First-principles data

[DFT-PBEsol] ScAlF6 (R-3): energy of formation = -3.78 eV/atom
[hybrid DFT (HSE06)] LaRh3Al2 (P6/mmm): energy of formation = -1.11 eV/atom
[DFT (LDA)] monoclinic HfNbSe₄ (P2/m) (remark: doubtful: it includes the strain energy of another functional's geometry): energy of formation = -1.04 eV/atom
[r2SCAN+D3(BJ)] monoclinic GeZr₂O₆ (Cm): energy of formation = -2.95 eV/atom
[hybrid DFT (HSE06)] rhombohedral La₂GaNiO₆ (R-3): energy of formation = -2.53 eV/atom
[DFT (r2SCAN)] Nb3CN2 (Amm2): energy of formation = -1.01 eV/atom
[AM05] ZrAu5Sb (P4/mmm): energy of formation = -0.20 eV/atom
[r2SCAN+SOC] SrYRu2Si2 (P4mm): energy of formation = -0.73 eV/atom
[DFT-PBEsol] MgCd2F6 (P-31m): energy of formation = -2.55 eV/atom
[rVV10] monoclinic MoZr₂Se₃Te₃ (Cm) (remark: not the ground state): energy of formation = -0.72 eV/atom
[DFT (r2SCAN)] orthorhombic La₂OS₂ (Ibam): energy of formation = -2.99 eV/atom
[mBEEF] hexagonal Y₂CS (P6₃/mmc): energy of formation = -1.50 eV/atom
[PET-OMAD-S (machine-learned potential)] hexagonal Zr₅MoC₂N₄ (P-6m2): energy of formation = -1.27 eV/atom
[DFT (r2SCAN)] tetragonal CaZn₃O₄ (P-4m2): energy of formation = -1.95 eV/atom
[r2SCAN+D3(BJ)-ATM] Rb2TlTaSe4 (I-42m): energy of formation = -1.12 eV/atom
[DFT (LDA)] hexagonal SrPt₃Ga₂ (P6/mmm): energy of formation = -0.88 eV/atom
[DFT (LDA)] tetragonal Al₂CS (I-42d): energy of formation = -0.66 eV/atom
[DFT-PBEsol] Sc4MgAg (P4/mmm): energy of formation = -0.08 eV/atom
[PET-OMat-S (machine-learned potential)] tetragonal Sc₆Co₃NiZn₂ (I4mm): energy of formation = -0.39 eV/atom
[hybrid DFT (HSE06)] Mg2CdHgSe4 (Pm): energy of formation = -0.88 eV/atom
[DFT-PBEsol] orthorhombic CoMo₃ (Immm): energy of formation = 0.18 eV/atom
[PET-MAD-S 1.6 (machine-learned potential)] tetragonal GaAl₂As₂P (I-4m2): energy of formation = -0.59 eV/atom
[LAK] LaRuSn (P4/nmm): energy of formation = -0.59 eV/atom
[DFT-PBEsol] tetragonal ZrNi₂As₂ (I4/mmm): energy of formation = -0.59 eV/atom